formula & system & functional & net Bader charge on the Cd atom in the outermost atomic layer [e] & QTAIM charge of the Cd atom in the second atomic layer [e] & q$_{Bader}$(Cd), third atomic layer [e] & Bader atomic charge of Cd in the fourth atomic layer from the surface [e] & q$_{Bader}$(Cd), sixth atomic layer [e] \\
\hline
clean AlAs(110) & neutral Cd atom on Al's site, 1.36 nm² cell & r2SCAN+rVV10 & 0.51 & 0.50 & 0.52 & 0.53 & 0.53 \\